Simulation summary

Task: estimate the r2SCAN+rVV10 with HSE06 band edges result for F on Te's site in LaSb3Te6 (P21/m) (site 2e at 0.6 0.25 0.92).
Answer: zero-phonon line (ZPL) for electron capture at q = 0 0.44 eV, Franck–Condon relaxation energy on electron trapping by the 0 charge state 0.28 eV, mean energy of the phonons coupled to electron capture by a center of charge 0 10 meV, Huang–Rhys factor S (lower bound, electron capture, q = 0) 29.0 and classical barrier height E_b for radiationless electron capture at defect charge 0 0.02 eV

Task: estimate the r2SCAN with HSE06 band edges result for a W interstitial in hawleyite (cadmium sulfide) (remark: further charges may be stable).
Answer: zero-phonon line (ZPL) for electron capture at q = +4 1.22 eV, Franck–Condon relaxation energy on electron trapping by the +4 charge state 0.34 eV, mean energy of the phonons coupled to electron capture by a center of charge +4 21 meV, Huang–Rhys factor S (lower bound, electron capture, q = +4) 15.9, classical barrier height E_b for radiationless electron capture at defect charge +4 0.57 eV and E_em (radiative e⁻ capture, initial charge +4) 0.88 eV

Task: estimate the r2SCAN with HSE06 band edges result for a P vacancy in FePS (P2_1/c, No. 14) (remark: further charges may be stable).
Answer: ZPL position for hole capture by a center of charge -1 0.67 eV, relaxation energy for hole capture in charge state -1 0.12 eV, ⟨ħω⟩ (h⁺ capture, initial q = -1) 46 meV, lower bound on the Huang–Rhys factor S for hole capture in charge state -1 2.6, classical barrier for nonradiative hole capture in charge state -1 0.62 eV and peak emission energy E_em for hole capture at charge -1 (if radiative) 0.55 eV

Q: What does r2SCAN with HSE06 band edges give for a H interstitial in barium titanium nitride Ba4TiN4 (P-1, No. 2)?
A: The zero-phonon line (ZPL) for electron capture at q = 0 is 0.87 eV and the Franck–Condon relaxation energy on electron trapping by the 0 charge state is 1.19 eV.

Task: estimate the r2SCAN+rVV10 with HSE06 band edges result for Nb replacing Hf in 1T-hafnium diselenide.
Answer: zero-phonon line (ZPL) for electron capture at q = +1 0.65 eV, Franck–Condon relaxation energy on electron trapping by the +1 charge state 0.25 eV, mean energy of the phonons coupled to electron capture by a center of charge +1 21 meV, Huang–Rhys factor S (lower bound, electron capture, q = +1) 12.0, classical barrier height E_b for radiationless electron capture at defect charge +1 0.17 eV and E_em (radiative e⁻ capture, initial charge +1) 0.41 eV

Q: What does r2SCAN with HSE06 band edges give for a substitutional Ir atom in cubic diamond (carbon)?
A: The ZPL position for hole capture by a center of charge 0 is 3.29 eV, the relaxation energy for hole capture in charge state 0 is 0.27 eV, the ⟨ħω⟩ (h⁺ capture, initial q = 0) is 99 meV, the lower bound on the Huang–Rhys factor S for hole capture in charge state 0 is 2.7, the classical barrier for nonradiative hole capture in charge state 0 is 8.38 eV and the peak emission energy E_em for hole capture at charge 0 (if radiative) is 3.02 eV.

Task: estimate the r2SCAN+rVV10 with HSE06 band edges result for As on Se's site in SiSe2 (I4/mcm).
Answer: ZPL position for hole capture by a center of charge -1 1.56 eV, relaxation energy for hole capture in charge state -1 0.30 eV, ⟨ħω⟩ (h⁺ capture, initial q = -1) 45 meV, classical barrier for nonradiative hole capture in charge state -1 1.35 eV, peak emission energy E_em for hole capture at charge -1 (if radiative) 1.27 eV and free-to-bound emission linewidth at 300 K (hole capture in charge state -1) 0.33 eV

Q: What does r2SCAN with HSE06 band edges give for a H interstitial in Pr2MoB2O9 (P-1, No. 2) (remark: further charges may be stable)?
A: The ZPL position for hole capture by a center of charge -1 is 3.87 eV and the relaxation energy for hole capture in charge state -1 is 3.03 eV.